First-principles data

| Formula | Symmetry | System | Method | Remark | Result |
|---|---|---|---|---|---|
| HfZrS2Se2 | P21/m | sheet, 4 layers | HISS | doubtful: the k-points may have missed a band edge, or a crossing of bands | electron affinity 5.06 eV |
| Al3AsPSb(110) | C2221 | 11.0-Å-thick slab | HSEsol | - | VBM depth below vacuum 4.52 eV |
| PdScY(001) | Pnma | 16.6-Å-thick slab | r2SCAN | - | vacuum work function 2.79 eV |
| GaMg2Ti | P4/mmm | neutral interstitial xenon, 32-atom host supercell | PBEsol+DMFT | - | largest long-lived d-shell local moment in the paramagnetic state 0.598 μ_B; largest unscreened (instantaneous) d-shell local moment 1.879 μ_B |